Calculated properties

At the r2SCAN+rVV10 level, La$_4$ZnSe$_2$S in P2/m shows a computed E$_g$ of 0.0 eV.
At the DFT (r2SCAN) level, GdY2As3 in P-3m1 shows a computed E$_g$ of 0.0 eV.
At the hybrid DFT (HSE06) level, PN$_4$H$_8$I in P4/nbm shows a computed E$_g$ of 5.2 eV.
At the DFT (r2SCAN) level, SrMg$_6$Sn$_6$ in Immm shows a computed E$_g$ of 0.0 eV.